Calculated properties

- monoclinic ZrO2, N-Mg pair (NO–MgZr), charge +2, spin 1/2, on the O site with 3 Zr at a mean 2.09 Å, about C1 symmetry, nucleus: Mg with 4 O at 1.94 to 2.03 Å and 1 N at 2.03 Å, part of the defect, 2.03 Å from the atom with the most spin: DFT-HSE06 (remark: the isotropic part lacks core polarization) isotropic hyperfine constant a(²⁵Mg) -11.7 MHz, anisotropic ²⁵Mg hyperfine coupling constant b (A∥ = a + 2b) -1.48 MHz
- pre-reaction complex of the gas-phase reaction WCl5 + SiH3OH → W(OSiH3)Cl4 + HCl, doublet; second reactant: a molecular model of a lone silanol, in its smallest model; surface modeled: silica: ωB97M-V//ωB97X-D3(BJ) (remark: not checked against measurements; strong spin-orbit coupling is left out) enthalpy relative to the separated reactants at 298 K -70.8 kJ mol⁻¹
- amorphous mixed oxide of indium, gallium and zinc in the atomic proportions 10:1:1, O atom (bonded to 2 In, 1 Ga and 1 Zn; 2.52 Å from the defect) at an O vacancy holding two H (charge 0; as two H on metals; the missing O was bonded to 2 In and 1 Ga; nearest metals In at 1.8 Å, In at 2.1 Å, Ga at 2.9 Å, In at 3.2 Å and In at 3.5 Å): HSE06 on r2SCAN geometries (remark: such values missed their lab check; a learned potential made the glass) ¹⁷O quadrupolar coupling constant C_Q 3.11 MHz
- AlH2F/NiAl(100) (Al-terminated): r2SCAN+rVV10//rev-vdW-DF2 (remark: the same calculation in rev-vdW-DF2 missed its lab check on binding energies) adsorption free energy in the harmonic approximation at 200 °C and 10 Pa -1.66 eV, adsorption free energy in the harmonic approximation at 300 °C and 10 Pa -1.41 eV, adsorption free energy in the harmonic approximation at 400 °C and 10 Pa -1.16 eV
- a-Al2O3 (7.2 OH/nm²), C atom (bonded to 2 H, N and C; one of 4 alike) of intact adsorbed Zr(NEtMe)4, at a coverage of 0.45/nm²: r2SCAN+rVV10 (remark: one small patch, and a learned potential made the glass; the surface is metastable, as it has a lower form; at best metastable, as a reacted form is lower; a bond of the surface opens) length of the C–H bond 1.10 angstrom, length of the C–N bond 1.48 angstrom, d_C-C 1.51 angstrom, perpendicular height above the outermost heavy atom of the adsorbate-free substrate 0.8 angstrom
- reaction MoO2(acac)2* → MoO2(acac)* + acac* on Mo(321), acac: acetylacetonate: rev-vdW-DF2 (remark: this method puts whole depositions too far uphill) ΔE_r (each adsorbed species calculated separately) -1.91 eV
- cubic BN, Zr incorporated on the B sublattice (ZrB), charge-neutral, 1 unpaired spin: HSE06 (partly with r2SCAN force constants) + T-matrix (remark: not checked against measurements; leaves out scattering by the defect's spin or reorientation; from a small supercell, whose images affect the defect strongly; the force constants are rough) lowest phonon scattering resonance frequency (sharp or broad) from phase-shift analysis 3.5 THz
- hydroxylated hexagonal La2O3(0001), with 10.0 OH per nm², surface O atom (bonded to H and 2 La, and to Hf of the adsorbate; 0.1 Å below the adsorbate-free surface's top heavy atom) beside the adsorbed product of the step O-Hf(C5H5)(NMe2)2* + H2O → O-Hf(C5H5)(NMe2)(OH)* + HNMe2 (earlier: HfCp(NMe2)3 binds at O-H and loses NMe2 as HNMe2), coverage 0.83 per nm²: HSE06 ΔSCF on r2SCAN+rVV10 geometries (remark: its lab check passed, but had no case like this; one of several forms of this termination; the surface is metastable, as it has a lower form; the substrate's O line converged slowly; the product may have lower forms; a little less sure, as it converged slowly) O 1s binding energy shift relative to the substrate peak 2.84 eV
- (111) surface of SrF2, reaction Sr* + 2 F* + CH3COOH(g) → Sr vacancy + SrF(CH3COO)(g) + HF(g) at a top Sr atom (originally bonded to 7 F), periodic surface cell, 1.29 nm² in area: RPBE//r2SCAN+rVV10 (remark: r2SCAN+rVV10 missed its lab check on which materials etch) overall energy of reaction per atom etched 4.81 eV
- TaN (P-62m), Ir migration by the vacancy mechanism, on Ta's site, paired with a vacancy of Ta, rich limits set by the pure elements or spontaneous vacancies, ignoring other compounds: PBEsol on r2SCAN geometries (remark: the same calculation in r2SCAN missed its lab check; may not be converged with the cell's size; diffusion in real samples may be far faster) E_a for diffusion, equilibrium c_v, Ta-rich 6.53 eV, E_a for diffusion, equilibrium c_v, N-rich 3.84 eV
- ferroelectric orthorhombic HfO2, H-Ti pair (H_i–Ti_Hf), charge -2, spin 1/2, about C1 symmetry, nucleus: Ti with 7 O at 2.08 to 2.47 Å, part of the defect and with the most spin: DFT-HSE06 (remark: transition-metal guests' couplings missed their lab check; much of the isotropic part may be the PAW potential's error; the electron may be partly the host's own; the orbital term is left out, and may be large) isotropic hyperfine parameter a for ⁴⁷Ti 46.0 MHz
- protolytic elimination of HCl from MoH3Cl2 + H2 to form MoH4Cl in the gas phase: collision-limit rate theory on ωB97M-V//ωB97X-D3(BJ) (remark: this method missed its lab check on rates; no saddle was found, and the real rate may be far lower) common logarithm of an upper bound on the high-pressure-limit reaction probability per collision at 100 °C -18.8, common logarithm of an upper bound on the high-pressure-limit reaction probability per collision at 200 °C -14.6, common logarithm of an upper bound on the high-pressure-limit reaction probability per collision at 300 °C -12.0, common logarithm of an upper bound on the high-pressure-limit reaction probability per collision at 400 °C -10.1
- N at the coincidence interface of Cu(111) with N-terminated wurtzite AlN(000-1), Γ = 1/0.72 atoms/nm², 13:9 interface supercell, twisted by 13.9°, AlN lattice strained -2.2% and -2.2%: DFT-r2SCAN (remark: not checked against measurements; an idealized interface, with no sites tried inside the AlN; the cell's two interfaces act on each other across the thin layer; the fracture surfaces are metastable; the conductor would break within itself first; includes a transfer of charge that parted faces wouldn't have) bulk-to-free-surface segregation energy of an interstitial solute, bulk Cu to AlN fracture surface (negative ⇒ segregation favoured) -1.92 eV
- gallium nitride (GaN), Li-Mn pair (Li_i–Mn_Ga), charge 0, spin 5/2, about Cs symmetry, nucleus: Ga with 4 N at 1.90 to 2.02 Å and 1 Li at 2.33 Å, 3.42 Å from the atom with the most spin, mean of 2 alike: DFT-HSE06 (remark: the isotropic part lacks core polarization) principal value of A(⁶⁹Ga) closest to zero 11.0 MHz, gallium-69 hyperfine parameter along the principal axis of second-strongest coupling 11.5 MHz, largest-magnitude principal value of the ⁶⁹Ga hyperfine tensor 13.3 MHz
- β-Si3N4(0001) with 6.0 NH2 and 6.0 NH per nm², reaction N-H* + N-Ga(NH2)2* → (N)2Ga(NH2)* + NH3 (condensation; following N-H* + GaMe3 → N-GaMe2* + CH4 and then N-GaMe2* + NH3 → N-GaMe(NH2)* + CH4 and then N-GaMe(NH2)* + NH3 → N-Ga(NH2)2* + CH4; the grafted Ga is bonded to one N and one NH2 of the surface), 1.50 nm² cell: r2SCAN+rVV10 pre-reaction HOMO level of the slab relative to E_vac -4.48 eV, energy of the slab's lowest unoccupied state relative to the vacuum level before reaction -0.73 eV, vacuum-referenced highest occupied level of the reacted slab once any volatile product has desorbed -4.55 eV, slab LUMO energy relative to vacuum after the reaction step (any gaseous product removed) -0.83 eV
- rutile TiO2, Mo incorporated on the Ti sublattice (MoTi), charge 0, spin 1, about C2h symmetry, nucleus: Ti with 6 O at 1.93 to 2.00 Å, 3.59 Å from the atom with the most spin, mean of 2 alike: DFT-HSE06 (remark: hardly checked against measurements for such a metal) ⁴⁷Ti hyperfine matrix eigenvalue with the smallest absolute value -1.56 MHz, principal titanium-47 hyperfine parameter of intermediate magnitude -1.64 MHz, principal titanium-47 hyperfine parameter of greatest magnitude -2.51 MHz, core-polarization contribution to the ⁴⁷Ti isotropic hyperfine coupling 0.52 MHz
- C (Fd-3m), N on C's site next to interstitial H, net spin 1 μB at charge +1 and 0 μB at charge 0: DFT-HSE06 (remark: such values missed their lab check) 0 K emission peak width (FWHM) for capture of a CBM electron by the +1 charge state 0.65 eV
- 4H-SiC (P6_3mc), H-Ti pair (H_i–Ti_Si), k-type Si site, M = 1 μB (q = 0), M = 0 μB (q = -1), metastable structure at q = 0: HISS (remark: one charge is never the lowest (negative U); a lower electronic state was found; one vibration describes it poorly; such values missed their lab check) S_HR in charge state 0, from the geometry of charge state -1 28, effective phonon frequency ħΩ for charge state 0 in the 0/-1 configuration coordinate diagram 59 meV, S_HR in charge state -1, from the geometry of charge state 0 30, effective phonon frequency ħΩ for charge state -1 in the 0/-1 configuration coordinate diagram 68 meV
- indium phosphide (InP), Mg-Be pair (MgIn–BeIn), charge 0, atom: P with 1 Be at 2.21 Å, 1 P at 2.26 Å and 2 In at 2.62 Å, 2.2 Å from the defect: PBEsol ΔSCF on r2SCAN geometries (remark: such values missed their lab check, which had only other elements; one k-point can split like atoms by about 0.3 eV) P 2p core-level shift (CLS) referenced to the ideal bulk crystal 0.39 eV
- reaction in which HF2⁻, accompanied by NH4⁺, splits the Si–N bond of the silicon nitride model fragment Si(NH2)(OH)2-N(SiH3)2 in an aqueous medium, 3 more waters included explicitly, 1 mol dm⁻³ etchant with its components already associated, proceeds associatively: r2SCAN-D4/SMD//B3LYP-D4 (remark: this method missed its lab check) free energy of the pre-reaction complex with respect to the isolated reactants at 25 °C -7.8 kJ mol⁻¹, G_rel of the 1st TS (forming Si–F bond, 25 °C, zero at separated reactants) 16.2 kJ mol⁻¹, ΔG for forming the first intermediate, an adduct, from the separate reactants at 25 °C -27.3 kJ mol⁻¹, Gibbs energy of the Si–F bond-forming transition state (TS2) at 25 °C measured from the reactants at infinite separation 6.4 kJ mol⁻¹, Gibbs energy ΔG of the 2nd intermediate (addition complex) relative to the infinitely separated reactants at 25 °C -25.7 kJ mol⁻¹, Gibbs free energy of TS3 (H transfer) relative to the separated reactants at 25 °C -10.7 kJ mol⁻¹
- Si(001)-2×1 with all other surface sites capped by H, band of the antisymmetric Si-H stretch of SiH3 bonded to Si (one mode per cell) at the reacting site after the step Si2H6(g) → SiH3* + SiH3* (at neighbouring atoms of two dimers in one row (bare Si and bare Ge)), computational cell 2.4 nm² in area: r2SCAN+rVV10 (remark: not checked against measurements; the product may have lower forms) I_IR per cell (E ⊥ surface) 16 km/mol
- titanium silicide (TiSi2) (Cmcm), Cr incorporated on the Ti sublattice (CrTi): DFT-r2SCAN partial charge on chromium from Bader analysis 0.66 e, atomic magnetic moment of chromium 2.17 Bohr magnetons, trace of the relaxation volume tensor -2.7 Å3, minimum Cr-Si distance 2.55 angstrom
- neutral W–O bond hydrolysis in WO2(OH)–OWO2OH (WO3 cluster model) in water, etchant at 1 mol/L, no additional explicit waters, hydrolysis path: ωB97M-V/C-PCM//B3LYP-D4 (remark: this method missed its lab check; the metal has fewer neighbors than in many solids, so may react far more easily than its film; the metal may hold too few waters; ωB97M-V's barriers on metals are below measured ones; forms with a further bridge, which can be much lower, were left out) Gibbs free energy of activation ΔG‡ at 25 °C for the greatest climb from the reactants or any previously reached minimum 54.6 kJ mol⁻¹, log10 of the Eyring rate constant per bond (s⁻¹) in pure water at 25 °C 3.2
- gaseous AlF3(OMe2), name: (dimethyl ether)trifluoroaluminium: binary-encounter-Bethe (BEB) theory on G0W0 levels//ωB97X-D3(BJ) (remark: not checked against measurements) total cross section for ionization by electron impact at 15 eV 0.210 Å², total cross section for ionization by electron impact at 20 eV 2.36 Å², total cross section for ionization by electron impact at 30 eV 6.51 Å², total cross section for ionization by electron impact at 50 eV 10.7 Å², total cross section for ionization by electron impact at 70 eV 12.3 Å², total cross section for ionization by electron impact at 100 eV 12.7 Å²
- bixbyite Y2O3, Fe incorporated on the Y sublattice (FeY), Y site, CN = 6 (O), d_avg = 2.28 Å, M = 4 μB (q = -1), 3 μB (q = -2), metastable at q = -1: DD-r2SCAN (remark: a lower electronic state was found; such values missed their lab check) lattice relaxation energy in charge state -1, starting from the relaxed structure of charge state -2 1.41 eV, S_HR in charge state -1, from the geometry of charge state -2 49, effective phonon frequency ħΩ for charge state -1 in the -1/-2 configuration coordinate diagram 25 meV, lattice relaxation energy in charge state -2, starting from the relaxed structure of charge state -1 1.38 eV, S_HR in charge state -2, from the geometry of charge state -1 42, effective phonon frequency ħΩ for charge state -2 in the -1/-2 configuration coordinate diagram 29 meV
- beta-Ga2O3 (C2/m), Ti on Ga's site next to a vacancy of Ga, charge +1, spin 1/2, on the Ga site with 4 O at a mean 1.84 Å and the Ga site with 4 O at a mean 1.84 Å, about C2 symmetry, nucleus: Ti with 6 O at 1.86 to 2.05 Å, part of the defect, 3.67 Å from the atom with the most spin: DFT-HSE06 (remark: transition-metal guests' couplings missed their lab check; the ground state is unsure; may be spin-contaminated) isotropic hyperfine parameter a for ⁴⁷Ti -3.92 MHz, ⁴⁷Ti anisotropic hyperfine coupling b (A∥ = a + 2b) 0.34 MHz
- N vacancy plus F close to the interface between SiO2 and a polar face of GaN, SiO2/GaN interface 1, gallium-polar (0001) orientation of the GaN, 1.3 Å into the GaN: DFT-HSE06 (remark: one site in one model; the defect moves or rebonds away from this site; includes a wider rearrangement of the stack; a lower state of another sort isn't counted; its rebonding leaves an atom further out short of a bond; not checked against measurements) energy gained by binding F, relative to interstitial F 4.9 Å into GaN, for E_F at the GaN valence-band edge 3.75 eV
- amorphous mixed oxide of indium, gallium and zinc in the atomic proportions 1:3:6, O atom (bonded to 1 In, 1 Ga and 2 Zn; 2.79 Å from the defect) at interstitial H (charge -1; as H on metal; nearest metals Zn at 1.7 Å, Zn at 1.9 Å, Zn at 2.0 Å, Zn at 3.1 Å and Zn at 3.4 Å): HSE06 on r2SCAN geometries (remark: such values missed their lab check; a learned potential made the glass; usually not the lowest form at this charge; includes a lasting rearrangement of the glass) ¹⁷O quadrupolar coupling constant C_Q -2.84 MHz
- interstitial O near the interface of amorphous HfO2 on amorphous InGaZnO4, 5.5 Å into the amorphous HfO2 from interface 2, bonded to 2 Hf + 1 O at charge +2, bonded to 3 Hf at charge -2: DFT-HSE06 (remark: one site in one model; its depth differs with its charge; this method missed its lab check) isotropic O-17 hyperfine coupling constant of the atom with the largest spin density, charge state +1 -44.7 MHz
- tantalum carbide (TaC) (Fm-3m), vacancy-mediated Sb diffusion, at a C lattice site with a paired C vacancy, rich limits bounded by the pure elements or by spontaneously forming vacancies, no competing compounds included: DFT-r2SCAN (remark: this method missed its lab check; may not be converged with the cell's size; diffusion in real samples may be far faster) E_a for diffusion, equilibrium c_v, Ta-rich 3.53 eV, E_a for diffusion, equilibrium c_v, C-rich 4.16 eV
- bixbyite In2O3 (Ia-3), Ga on In's site next to Mg on In's site, charge 0, spin 1/2, on the In site with 6 O at a mean 2.18 Å and the In site with 6 O at a mean 2.19 Å, about C1 symmetry, nucleus: Ga with 6 O at 2.00 to 2.15 Å, part of the defect, 2.15 Å from the atom with the most spin: r2SCAN on HSE06 geometries (remark: a lower, rearranged state exists; the isotropic part lacks core polarization; in a test radical the isotropic part was over 25% off the all-electron value) ⁶⁹Ga isotropic hyperfine coupling -45.7 MHz, dipolar hyperfine coupling T(⁶⁹Ga) (A∥ = A_iso + 2T) -0.79 MHz
- the reaction Ir(hfac)(CO)2(g) + 2 HCOOH(g) → Ir(s) + CF3CHO(g) + 7 CO(g) + 1/2 H2(g) + 3 HF(g), hfac: hexafluoroacetylacetonate: r2SCAN+rVV10//rev-vdW-DF2 (remark: this method missed its lab check, putting depositions too far uphill) ZPE-uncorrected reaction energy (electronic energies only) 6.64 eV, Gibbs free energy of reaction at 200 °C and 1 bar partial pressure of each gas -0.36 eV, Gibbs free energy of reaction at 300 °C and 1 bar partial pressure of each gas -1.67 eV, Gibbs free energy of reaction at 400 °C and 1 bar partial pressure of each gas -2.97 eV